First-principles data

Q: What does optB86b-vdW give for La2TeI2 (#166)?
A: The formation energy is -1.52 eV per atom.

Q: What does r2SCANh give for LiBaP (#194)?
A: The formation energy is -1.13 eV per atom.

Task: estimate the r2SCAN+U result for Na2CrReO6 (C2/m).
Answer: formation energy -2.10 eV per atom

Task: estimate the r2SCAN+rVV10 result for Gd3O2Cl5 (#11).
Answer: formation energy -3.13 eV per atom

Q: What does DFT-r2SCAN give for LaCuSe2 (#14)?
A: The formation energy is -1.55 eV per atom.

Task: estimate the r2SCAN+rVV10 result for MgSO4·5H2O (#2).
Answer: formation energy -1.40 eV per atom

Q: What does r2SCAN+rVV10 give for Pb2P2Se6 (P21/c)?
A: The formation energy is -0.41 eV per atom.

Task: estimate the DFT-r2SCAN result for OsAsTe (#14) (without spin polarization).
Answer: formation energy -0.13 eV per atom

Q: What does DFT-PBE give for δ-Ni3Sb?
A: The formation energy is -0.13 eV per atom.
Experimentally, it has a formation enthalpy of -75.3 kJ/mol (δ).

Task: estimate the r2SCAN+U result for Na2V3O5 (Cm).
Answer: formation energy -2.26 eV per atom

Task: estimate the r2SCAN+rVV10 result for Ra3Nb2O8 (#166).
Answer: formation energy -3.14 eV per atom

Task: estimate the DFT-r2SCAN result for Li2Ti3O6 (#5).
Answer: formation energy -2.99 eV per atom

Q: What does r2SCAN+D4 give for WSb2O6 (Pc)?
A: The formation energy is -1.87 eV per atom.

Q: What does DFT-PBE give for WNiSi (#63)?
A: The formation energy is -0.40 eV per atom.

Q: What does DFT-HSE06 give for Ga2AsP (P3m1)?
A: The formation energy is -0.47 eV per atom.

Task: estimate the r2SCAN+rVV10 result for Li2WO4·H2O (#13).
Answer: formation energy -2.00 eV per atom